First-principles data

Q: What does r2SCAN+rVV10 give for a neutral Ca-on-W antisite in Sr2CaWN4 in Pmn21 (32-atom cell, from the pure elements) (remark: doubtful: it includes the strain energy of another functional's geometry)?
A: The formation energy is 8.33 eV.

Q: What does HSE06 give for a neutral Al vacancy in In2AlP3 in P21 (24-atom cell, from the pure elements) (remark: doubtful: it includes the strain energy of another functional's geometry)?
A: The formation energy is 4.85 eV.